Calculated properties

The recoil ejection of SiF3 from the surface of (100) face of Si0.5Ge0.5, 2×1 reconstructed and covered with one hydrogen per dimer atom, after gaining 2.4 HF units per square nanometer (whole SiF3 group kicked along the outward surface normal, 1 Si–Ge bond to the surface, group's Si atom 1.01 Å below the topmost atom, 1.22 nm² cell, 0 K) was studied in r²SCAN molecular dynamics (remark: not checked against measurements), where its estimated final outward KE of escaped SiF3 following a recoil of 4.088 eV equals 0.15 eV and its estimated final outward KE of escaped SiF3 following a recoil of 4.441 eV equals 0.62 eV.